Simulation summary

orthorhombic In$_{2}$BiTe(001) surface (space group Cmcm, #63), slab thickness = 12.3 Å / HSEsol+SOC (remark: doubtful: the gap is so narrow that the bands may be crossed or inverted) / theoretical smallest direct gap: 0.249 eV
tetragonal TlHBr$_{2}$(100) surface (space group I4/mcm, #140), slab thickness = 11.0 Å / HISS / theoretical smallest direct gap: 3.886 eV